DFT results

## AsGePr2 (space group Cmcm, no. 63)
DFT (r2SCAN) results
field gradient Vzz at As: -2.57 10²¹ V/m²
asymmetry η of the gradient at As: 0.16
quadrupole resonance frequency of ⁷⁵As: 9.70 MHz
quadrupole coupling of ⁷⁵As: 19.3 MHz